Within HSE06 ΔSCF on r2SCAN+rVV10 geometries, a C atom (in C4H13N2Si; bonded to 3 H and N; one of 4 alike) of the adsorbed product of the step O-H* + SiH(NMe2)3 → O-SiH(NMe2)2* + HNMe2 on hydroxylated m-HfO<sub>2</sub>(-111) termination (per nm²: 2.3 terminal OH, 2.3 μ-OH, 2.3 H<sub>2</sub>O) (adsorbed at a surface density of 0.76 × 10¹⁴ per cm²) (remark: its lab check passed, but had no case like this; the product may have lower forms) is found to have a C 1s core-level binding energy (CLBE, from the surface's pre-adsorption vacuum level, aligned to one measured peak) of 290.32 eV.

A C atom (in C4H10O2P; bonded to 2 H and 2 C; one of 2 alike) of reacted BuPO3H2 (split into C4H10O2P (on W) and OH (on W)) on pristine W(110) (adsorbed at a surface density of 0.67 × 10¹⁴ per cm²) was studied in RPBE ΔSCF on r2SCAN+rVV10 geometries (remark: its lab check passed, but had no case like this; other products may be lower), where its C 1s core-level binding energy relative to E<sub>F</sub> (calibrated against one experimental peak) equals 284.57 eV.

A C atom (bonded to 2 H and 2 C; one of 2 alike) of intact adsorbed BuNH2 on pristine Co(0001) (adsorbed at a surface density of 1.19 × 10¹⁴ per cm²) was studied in RPBE ΔSCF on r2SCAN+rVV10 geometries (remark: its lab check passed, but had no case like this; the hole is probably overscreened in this small cell), where its C 1s core-level binding energy relative to E<sub>F</sub> (calibrated against one experimental peak) equals 285.04 eV.

A C atom (bonded to O and 2 C; one of 2 alike) of intact adsorbed acetylacetone (enol) on bare Cu2O(111) (coverage 0.81 per nm²) was studied in HSE06 ΔSCF on r2SCAN+rVV10 geometries (remark: its lab check passed, but had no case like this; another termination may be more stable; the surface is metastable, as it has a lower form; includes a rearrangement of the slab; less sure, as electrons probably drifted into a level that the hole pulls down), where its C 1s core-level binding energy (CLBE, from the surface's pre-adsorption vacuum level, aligned to one measured peak) equals 292.24 eV.

Within HSE06 ΔSCF on r2SCAN+rVV10 geometries, a C atom (in C5H9N2, which has no bond to the surface; bonded to 3 H and N; one of 2 alike) of reacted 1,3-dimethylimidazol-2-ylidene (turned into C5H9N2 (with H from the slab, with no bond to the surface)) on OH-terminated anatase TiO<sub>2</sub>(001) (4.7 terminal OH nm⁻²) (adsorbed at a surface density of 0.78 × 10¹⁴ per cm²) (remark: the real surface's full reconstruction is left out; other products may be lower) is found to have a C 1s core-level binding energy (CLBE, from the surface's pre-adsorption vacuum level, aligned to one measured peak) of 292.53 eV.

A C atom (in C2H6N; bonded to 3 H and N, and to Ta of the surface; one of 2 alike) of reacted SiMe2(NMe2)2 (split into C4H12NSi (on Ta) and C2H6N (on Ta)) on bare θ-TaN(0001), ending in Ta (adsorbed at a surface density of 1.12 × 10¹⁴ per cm²) was studied in RPBE ΔSCF on r2SCAN+rVV10 geometries (remark: its lab check passed, but had no case like this; the surface is metastable, as it has a lower form; other products may be lower), where its C 1s core-level binding energy relative to E<sub>F</sub> (calibrated against one experimental peak) equals 285.74 eV.

Within r2SCAN ΔSCF on r2SCAN+rVV10 geometries, a C atom (in C2H6N; bonded to 3 H and N; one of 2 alike) of the adsorbed product of the step SiMe3(NMe2) → SiMe3* + NMe2* on pristine Re(0001) (adsorbed at a surface density of 0.95 × 10¹⁴ per cm²) (remark: its lab check passed, but had no case like this; the product may have lower forms) is found to have a C 1s core-level binding energy relative to E<sub>F</sub> (calibrated against one experimental peak) of 285.26 eV.

Within PBEsol ΔSCF on r2SCAN+rVV10 geometries, a C atom (bonded to N and 3 C; one of 2 alike) of intact adsorbed SiH2(NHtBu)2 on dehydrated amorphous SiO<sub>2</sub> with strained, exposed Si sites and 1.4 free OH/nm² (adsorbed at a surface density of 0.69 × 10¹⁴ per cm²) (remark: its lab check passed, but had no case like this; one small patch, and a learned potential made the glass; the surface is metastable, as it has a lower form) is found to have a C 1s core-level binding energy (CLBE, from the surface's pre-adsorption vacuum level, aligned to one measured peak) of 292.47 eV.

A C atom (in C8H19N2Ta; bonded to N and 3 C) of the adsorbed product of the step O-H* + O-Ta(NtBu)(NEt2)2* → (O)2Ta(NtBu)(NEt2)* + HNEt2 (earlier: Ta(NtBu)(NEt2)3 binds at O-H and loses NEt2 as HNEt2) on amorphous Ta<sub>2</sub>O<sub>5</sub> surface at a coverage of 4.7 OH per nm² (adsorbed at a surface density of 0.79 × 10¹⁴ per cm²) was studied in PBEsol ΔSCF on r2SCAN+rVV10 geometries (remark: its lab check passed, but had no case like this; one small patch, and a learned potential made the glass; the surface is metastable, as it has a lower form; the product may have lower forms), where its C 1s core-level binding energy (CLBE, from the surface's pre-adsorption vacuum level, aligned to one measured peak) equals 290.24 eV.

Within HSE06 ΔSCF on r2SCAN+rVV10 geometries, a C atom (bonded to H and 2 O, and to O of the surface) of intact adsorbed HCOOH on hydroxylated wurtzite ZnO(0001) surface with 5.6 OH per nm² in bridge sites (adsorbed at a surface density of 0.92 × 10¹⁴ per cm²) (remark: the slab has an unscreened polarization field; the slab's own field lowers the top's lines by roughly 0.2 eV against the substrate's; at best metastable, as a reacted form is lower; a bond of the surface opens) is found to have a C 1s core-level binding energy (CLBE, from the surface's pre-adsorption vacuum level, aligned to one measured peak) of 292.51 eV.

Within HSE06 ΔSCF on r2SCAN+rVV10 geometries, a C atom (in C4H10Al; bonded to 3 H and C; one of 2 alike) of reacted AlEt3 (split into C4H10Al (on Ge) and C2H5 (on Ge)) on bare Ge(100), with buckled dimers (p(2×2)) (coverage 0.78 per nm²) (remark: its lab check passed, but had no case like this; other products may be lower) is found to have a C 1s core-level binding energy (CLBE, from the surface's pre-adsorption vacuum level, aligned to one measured peak) of 289.34 eV.

Within r2SCAN ΔSCF on r2SCAN+rVV10 geometries, a C atom (in C2H5O; bonded to 2 H, O and C) of reacted EtOH (split into C2H5O (on Y) and H (on O)) on hydroxylated bixbyite Y2O3(111), with 3.1 bridging OH per nm² (coverage 0.52 per nm²) (remark: its lab check passed, but had no case like this; other products may be lower) is found to have a C 1s core-level binding energy (CLBE, from the surface's pre-adsorption vacuum level, aligned to one measured peak) of 290.21 eV.

Within RPBE ΔSCF on r2SCAN+rVV10 geometries, a C atom (bonded to N and 3 C) of intact adsorbed tBuNHNH2 on pristine Cu(111) (adsorbed at a surface density of 1.14 × 10¹⁴ per cm²) (remark: its lab check passed, but had no case like this; the hole is probably overscreened in this small cell) is found to have a C 1s core-level binding energy relative to E<sub>F</sub> (calibrated against one experimental peak) of 286.91 eV.

Within HSE06 ΔSCF on r2SCAN+rVV10 geometries, a C atom (bonded to 3 H and Pt; C-Pt 2.04 Å; one of 2 alike) of intact adsorbed Pt(MeCp)Me3 on pristine GaN (10-10) facet (adsorbed at a surface density of 1.01 × 10¹⁴ per cm²) (remark: its lab check passed, but had no case like this; partly dissociated, with a bond stretched by over 18%; at best metastable, as a reacted form is lower) is found to have a C 1s core-level binding energy (CLBE, from the surface's pre-adsorption vacuum level, aligned to one measured peak) of 288.96 eV.

A C atom (in C5H7O2; bonded to 3 H and C; one of 2 alike) of reacted acetylacetone (enol) (split into C5H7O2 (on Si) and H (on Si)) on bare Si(111), with adatoms and rest atoms (2×2) (coverage 0.65 per nm²) was studied in PBEsol ΔSCF on r2SCAN+rVV10 geometries (remark: the real surface's full reconstruction is left out; other products may be lower; less sure, as electrons probably drifted into a level that the hole pulls down), where its C 1s core-level binding energy (CLBE, from the surface's pre-adsorption vacuum level, aligned to one measured peak) equals 290.09 eV.

Within PBEsol ΔSCF on r2SCAN+rVV10 geometries, a C atom (in a molecule with no bond to the surface; bonded to 3 H and N; one of 6 alike) of intact adsorbed SiH(NMe2)3 on hydroxylated α-Al2O3(0001), with 15.3 bridging OH per nm² (coverage 0.73 per nm²) (remark: its lab check passed, but had no case like this) is found to have a C 1s core-level binding energy (CLBE, from the surface's pre-adsorption vacuum level, aligned to one measured peak) of 289.71 eV.